r²SCAN gives MoZnAl₂ (I4/mmm) a shear modulus of 114 GPa and a Young's modulus of 274 GPa.
r²SCAN gives Ag₂GaAlTe₄ (I4̄) a shear modulus of 18 GPa and a Young's modulus of 47 GPa.
r²SCAN gives ScZr (P6̄m2) a shear modulus of 41 GPa and a Young's modulus of 104 GPa.
r²SCAN predicts that Y₃Cu₄Si₄ (Immm) has a shear modulus of 82 GPa and a Young's modulus of 199 GPa.
r²SCAN gives Sc8CN3 (R-3m) a shear modulus of 61 GPa and a Young's modulus of 152 GPa.
r²SCAN gives ZrTa₃C₄ (Pm3̄m) a shear modulus of 223 GPa and a Young's modulus of 540 GPa.
r2SCAN+rVV10 predicts that MgNi₂SbO₆ (R3) has a shear modulus of 88 GPa and a Young's modulus of 227 GPa.
r²SCAN gives MnFe₂Co₃ (P4/mmm) a shear modulus of 126 GPa and a Young's modulus of 315 GPa.
r²SCAN predicts that KBaHg6 (P-6m2) has a shear modulus of 6 GPa and a Young's modulus of 17 GPa.
r²SCAN gives rock-salt ThC (Fm-3m) a shear modulus of 78 GPa and a Young's modulus of 198 GPa.
r2SCAN+rVV10 predicts that In2GeSe (I-42d) has a shear modulus of 22 GPa and a Young's modulus of 57 GPa.
r²SCAN gives Zr₁₀Ga₃Sb₃ (P6̄2m) a shear modulus of 64 GPa and a Young's modulus of 162 GPa.
r²SCAN gives Nb3AsTe3 (P63/m) a shear modulus of 48 GPa and a Young's modulus of 117 GPa.
r²SCAN predicts that MnNi7As2 (I4/mmm) has a shear modulus of 58 GPa and a Young's modulus of 157 GPa.
r²SCAN gives Hf2S (P63/mmc) a shear modulus of 82 GPa and a Young's modulus of 205 GPa.
r²SCAN predicts that Ba3Sn2O7 (I4/mmm) has a shear modulus of 69 GPa and a Young's modulus of 174 GPa.
r²SCAN gives Hf₅Te₄ (I4/m) a shear modulus of 37 GPa and a Young's modulus of 98 GPa.
r²SCAN predicts that strontium zinc oxide (Pnma) has a shear modulus of 55 GPa and a Young's modulus of 139 GPa.
r²SCAN predicts that YGa₃ (Pm3̄m) has a shear modulus of 40 GPa and a Young's modulus of 102 GPa.
r2SCAN+U gives NiGeTeO₆ (P3̄1c) a shear modulus of 82 GPa and a Young's modulus of 211 GPa.
r²SCAN gives LuCoSn (Pnma) a shear modulus of 52 GPa and a Young's modulus of 128 GPa.
r²SCAN predicts that Ti5NbC3 (C2/m) has a shear modulus of 119 GPa and a Young's modulus of 298 GPa.
r²SCAN gives FeZn (P4/mmm) a shear modulus of 55 GPa and a Young's modulus of 147 GPa.
r2SCAN+rVV10 gives chalcopyrite BeSnAs₂ (I4̄2d) a shear modulus of 47 GPa and a Young's modulus of 115 GPa.